{"formula": "ordered Na₀.₅Li₁.₅SO₄", "sg": "P3̄, No. 147", "xc": "DFT-r2SCAN", "E_form [eV atom⁻¹]": -2.00}